Q: What does PBEsol on HSE06 geometries give for a carbon–silicon divacancy in 4H-SiC (4H phase, 0 charge state, spin-1 state, on the Si h site and the C k site, near-Cs symmetry) (remark: the ground state is unsure)?
A: The net spin on all the C atoms is 1.80 electrons and the net spin on all the Si atoms is 0.20 electrons.

Task: estimate the PBEsol on HSE06 geometries result for carbon substituting for oxygen in o-HfO2 (Pca21) (q = +1, S = 1/2, 4-fold coordinated O site with a mean Hf–O distance of 2.18 Å, approximate C1 symmetry) (remark: the electron may be partly the host's own).
Answer: net spin on all the C atoms 0.59 electrons, net spin on all the Hf atoms 0.13 electrons and net spin on all the O atoms 0.29 electrons

Q: What does HSE06 give for interstitial carbon in zincblende SiGe (F-43m) (atomically ordered alloy, nearly Cs-symmetric defect with q = -1 and S = 1/2)?
A: The net spin on all the C atoms is 0.02 electrons, the net spin on all the Ge atoms is 0.69 electrons and the net spin on all the Si atoms is 0.29 electrons.

Q: What does HSE06 give for carbon substituting for silicon neighboring a missing oxygen atom in alpha-quartz SiO2 (P3221) (defect charge +1, electron spin 1/2, point symmetry ~C1) (remark: this charge is never the stable one)?
A: The net spin on all the C atoms is 0.02 electrons, the net spin on all the O atoms is 0.27 electrons and the net spin on all the Si atoms is 0.71 electrons.

Q: What does HSE06 give for carbon substituting for nitrogen in sinoite (Si2N2O) (defect charge 0, electron spin 1/2, point symmetry ~C1)?
A: The net spin on all the C atoms is 0.80 electrons, the net spin on all the N atoms is 0.08 electrons, the net spin on all the O atoms is 0.06 electrons and the net spin on all the Si atoms is 0.06 electrons.

Task: estimate the r²SCAN on HSE06 geometries result for the NV center in cubic C (Fd-3m) (net charge -2, electron spin 1/2, roughly Cs local symmetry).
Answer: net spin on all the C atoms 0.99 electrons and net spin on all the N atoms 0.01 electrons

Q: What does PBEsol on HSE06 geometries give for interstitial carbon in monoclinic ZrO2 (defect charge -1, electron spin 1/2, point symmetry ~C1) (remark: this charge is never the stable one)?
A: The net spin on all the C atoms is 0.50 electrons, the net spin on all the O atoms is 0.33 electrons and the net spin on all the Zr atoms is 0.17 electrons.

Task: estimate the r²SCAN on HSE06 geometries result for interstitial carbon in diamond cubic Si (Fd-3m) (net charge -1, electron spin 1/2, roughly Cs local symmetry).
Answer: net spin on all the C atoms 0.02 electrons and net spin on all the Si atoms 0.98 electrons